First-principles data

When Cs4NaAgTa2S8 (F222) is calculated with r2SCAN+rVV10 (remark: doubtful: it includes the strain energy of another functional's geometry), the Cs2AgTaS4–Cs2NaTaS4 mixing energy (Fddd endmembers as reference) is 10.96 meV atom⁻¹.